Crystal	System	Theory	Result
reactant complex (RC) for the ligand-exchange reaction SiHCl(CH₃)₂ + Al(CH₃)₃ → SiH(CH₃)₃ + Al(CH₃)₂Cl in the gas phase	singlet	ωB97X-D3(BJ)	Si-Cl distance (bond that the reaction breaks) 2.11 Å; Si-Cl Mayer bond order (bond that the reaction breaks) 0.95; Al-C distance (bond that the reaction breaks) 1.97 Å; Al-C Mayer bond order (bond that the reaction breaks) 1.04; Si-C distance (bond that the reaction forms) 3.90 Å; Si-C Mayer bond order (bond that the reaction forms) 0.00
activated complex through which Al(CH₃)₂Cl and SiH₂I₂ exchange ligands in the gas phase to form Al(CH₃)₂I and SiH₂ClI	singlet path	ωB97X-D3(BJ)	Si-Cl distance (forming bond) 2.31 Å; Si-Cl Mayer bond order (forming bond) 0.69